First-principles data

At the BLYP level, AuSO4 (I-4) shows a calculated band gap of 0.00 eV.

At the HSEsol level, a (11-20) film of ScCuO2 (about 10 Å thick, with Y for the outermost Sc) shows a calculated band gap of 2.89 eV.

According to PBEsol+DMFT, the (0001) surface of Fe4Co3 (R-3m) (5.7 Å film) has a calculated band gap of 0.00 eV.

According to HSE06, the (001) facet of CaTiF6 (calcium hexafluorotitanate) (#225) (4.1 Å thin film) has a calculated band gap of 6.85 eV.

According to r2SCAN+SOC, MoNb8 (#139) has a calculated band gap of 0.00 eV.

At the r2SCAN+SOC level, AuInSc (#189) shows a calculated band gap of 0.00 eV.

At the r2SCAN level, a (10-10) film of WRu5 (about 8 Å thick ({11-20} on the underlying hexagonal axes), with Cu for the outermost Ru) shows a calculated band gap of 0.00 eV.

According to PBEsol, the (001) Ni4Rh3 surface (#139) (12.2 Å thin film) has a calculated band gap of 0.00 eV.

According to HSE06, the (100) InSe3Y surface (#11) (13.9 Å thin film) has a calculated band gap of 2.59 eV.

At the HSE12 level, the (10-10) PtSiZr surface (#189) (9.5 Å thin film) shows a calculated band gap of 0.00 eV.

According to r2SCAN, AlO4W (#14) has a calculated band gap of 0.00 eV.

At the r2SCAN+D3(BJ) level, the (110) Br4CaLi2 surface (#12) (16.2 Å thin film) shows a calculated band gap of 5.21 eV.

At the PBEsol level, the (11-20) AgCoCu2 surface (#160) (5.2 Å thin film) shows a calculated band gap of 0.00 eV.

At the HSE06@PBE level, rutile GeO2 (P42/mnm) shows a calculated band gap of 3.54 eV. In experiments on it, the optical gap is 5.35 eV (rutile, direct-allowed transition).

According to HSE06, AlMo4W (#12) has a calculated band gap of 0.00 eV.

At the HISS level, Ca4GeNb4Sn3 (#38) shows a calculated band gap of 0.00 eV.